DFT results

Formula  Case  Method  Remark  Mean phonon-defect scattering rate (2 THz) [ns⁻¹]  Mean phonon-defect scattering rate (3 THz) [ns⁻¹]  Mean phonon-defect scattering rate (4 THz) [ns⁻¹]  Mean phonon-defect scattering rate (6 THz) [ns⁻¹]  Mean phonon-defect scattering rate (8 THz) [ns⁻¹]  Mean phonon-defect scattering rate (12 THz) [ns⁻¹]
4H-SiC  Ta incorporated on the C sublattice, polytype 4H, site C(k), defect charge +1, Ta off-site after relaxation, defect density 1e20 cm^-3, scattering by free carriers excluded  HSE06 (partly with r2SCAN force constants) + T-matrix and Boltzmann transport  the same calculation in r2SCAN missed its lab check on dopants that give free carriers; the defect's scattering is probably a little low; from a small supercell, whose images affect the defect strongly  5.7  150  670  130  230  180